Simulation summary

formula  space group  method  remark  result
orthorhombic YB₃  Pmc2₁  r2SCAN meta-GGA  -  shear modulus 132 GPa; Young's modulus 312 GPa
La₃TaO₇ (110) with an YOF (0001) overlayer  -  r²SCAN+rVV10  -  work of separation 1.01 J/m²; shortest distance across 2.21 Å; interface dipole 1.50 eV
PbI₂ (0001) [4H polytype] deposited on PrBr₃ (10-10)  -  r²SCAN+rVV10 with HSE06 band edges  4f levels left out  valence offset (film less substrate) 1.08 eV; conduction offset (film less substrate) -1.03 eV
Na₂Pt(OH)₆ bilayer  -  r²SCAN+rVV10  this method failed a lab check: normal stiffness  normal stiffness 169 GPa/nm